According to r2SCAN meta-GGA, orthorhombic AlSi3Ti2 in Amm2, No. 38 has an average interband ε₂ between 800 and 2500 nm of 28. At the r2SCAN meta-GGA level, rhombohedral Ge2Nd2Zn15 in R-3m, No. 166 shows an average interband ε₂ between 800 and 2500 nm of 57.